Simulation summary

LiGaGe2Si5As2 [P3m1] by r²SCAN+rVV10 => modulus of elasticity in shear 32 GPa, tensile modulus 81 GPa